First-principles data

AlBe2PSe2 [#36] / HSE06 / net moment: 0.00 μB per atom
Be4Al3Si5C7N3 [R3m] / r2SCAN+rVV10 / net moment: 0.00 μB per atom
FLa4NO2Te2 [#21] / r2SCAN / net moment: 0.00 μB per atom
CdZn4O5 [P-4m2] / HSE06 / net moment: 0.00 μB per atom